* reaction AlH3(N(CH3)3)* → AlH3* + N(CH3)3* on Al/Ni-terminated NiAl(110) precovered with 1.2 iPr-amd per nm², 1.64 nm² cell, iPr-amd: N,N'-diisopropylacetamidinate: optB88-vdW//rev-vdW-DF2 (remark: the same calculation in rev-vdW-DF2 missed its lab check on clean surfaces' barriers; only an estimate, as no saddle converged; the clean surface's cell may differ in width; the clean surface's value is doubtful) coverage-induced shift of the transition-state energy from its clean-surface value, both relative to the gas phase 0.17 eV
* wurtzite GaN [P63mc], Ca on Ga's site next to P on N's site, net spin 1 μB at charge +2 and 0 μB at charge +1, in a metastable form at charge +2: HISS (remark: it has rearranged away from the named sites; one charge is never the lowest (negative U); such values missed their lab check) Eem^vert (e⁻ capture, initial q = +2) 2.91 eV, vertical valence-band-to-defect transition energy, initial charge +2 1.14 eV
* gallium monoarsenide (GaAs), boron substituting for gallium neighboring a gallium vacancy defect (B_{Ga}–v_{Ga}), charge -2, spin 1/2, about Cs symmetry, nucleus: As with 3 Ga at 2.42 to 2.45 Å, 3.78 Å from the atom with the most spin, mean of 2 alike: PBEsol on HSE06 geometries ⁷⁵As nuclear quadrupole coupling constant -41.3 MHz, Voronoi atomic spin population ρ 0.048 electrons
* a-SiO₂ (4.1 OH/nm²), band of the rock of CH3 bonded to N (mixed with the antisymmetric deformation of CH3 bonded to N; Si-N stretch of N bonded to two C and Si; the highest in wavenumber of 4 such; one mode per cell) at the reacting site after the step O-H* + SiMe2(NMe2)2 → O-SiMe(NMe2)2* + CH4, in-plane cell area of 1.5 nm²: r2SCAN+rVV10 (remark: one small patch, and a learned potential made the glass; the product may have lower forms) relative weight of the specified vibration in the band 48 %
* O–O bond cleavage (O₂* → 2 O*) on Rh(211) at a Cp precoverage of 1.7 per nm², in-plane cell area 1.78 nm²: harmonic transition-state theory on RPBE//rev-vdW-DF2 (remark: the search may have missed a lower arrangement of the layer) log10(k_rev/s⁻¹) at 300 °C, per site at unit coverages -9.4
* gaseous ScCp2H⁻, doublet, anion of: bis(cyclopentadienyl)hydridoscandium: ωB97X-D3(BJ) Sc Hirshfeld charge 0.16 e, least positive Hirshfeld charge on one cyclopentadienyl ligand -0.44 e, most positive Hirshfeld charge on one cyclopentadienyl ligand -0.43 e, Hirshfeld charge on the terminal H atom bonded to the central Sc -0.28 e, unpaired spin population on scandium from Hirshfeld analysis 0.72, Hirshfeld spin population on each cyclopentadienyl ligand 0.14
* CdTe:Sb (F-43m, N_Sb = 9.0×10²⁰ cm⁻³, 6.25% of Te sites), periodic doping, neutral charge state, lattice vectors held at pristine r2SCAN+rVV10 values, SOC off: LAK on r2SCAN geometries (remark: not checked against measurements) Fermi level position below the valence band maximum 0.147 eV, depth of EF below the CB edge 1.428 eV
* amorphous Ga-Zn-O with Ga:Zn = 2:1, O atom (bonded to 1 Ga and 2 Zn; 2.85 Å from the defect) at interstitial H (charge -1; as H on metal; nearest metals Zn at 1.7 Å, Zn at 1.7 Å, Ga at 2.5 Å, Ga at 3.1 Å and Ga at 3.3 Å): r²SCAN (remark: such values missed their lab check; a learned potential made the glass; usually not the lowest form at this charge; includes a lasting rearrangement of the glass) ¹⁷O NMR quadrupolar coupling parameter C_Q 4.94 MHz, η (EFG) 0.19